{"formula": "Hf2ZrP", "sg": "Cmcm", "xc": "r²SCAN", "mean Bader effective charge QB of Hf [e]": 0.53, "mean Bader effective charge QB of Zr [e]": 0.94, "mean Bader effective charge QB of P [e]": -2.01}